β-PtI2 (P21/c): calculated and measured properties

### Density
| source | value | notes |
|---|---|---|
| GGA-PBEsol | 7.836 g/cm³ | calculated |
| r²SCAN | 7.12 g/cm³ | calculated |
| rev-vdW-DF2 | 7.78 g/cm³ | calculated |
| r²SCAN+rVV10 | 7.68 g/cm³ | calculated |
| r²SCAN+D4 | 7.48 g/cm³ | calculated |
| measured | 7.65 g/cm³ | - |